Simulation summary

BaTiPdAs2 in I-4m2 was studied in r2SCAN, where its electrons per atom (filled shells, Ba 5p) equals 6.0, its band centre from the valence band top (filled shells, Ba 5p) equals -14.28 eV, its electrons per atom (filled shells, Ti 3d) equals 2.8, its band centre from the valence band top (filled shells, Ti 3d) equals -2.22 eV, its electrons per atom (filled shells, Pd 4d) equals 9.3 and its band centre from the valence band top (filled shells, Pd 4d) equals -3.42 eV. triclinic Mg₂Pd₁₃ in P1̄, No. 2 was studied in r2SCAN, where its electrons per atom (filled shells, Pd 4d) equals 9.4 and its band centre from the Fermi level (filled shells, Pd 4d) equals -2.48 eV.